Formula, Space group, Method, Average distance from the Ti site to its 7 nearest neighbors [Å]
Ag₃TiF₇, Cm, r²SCAN, 1.947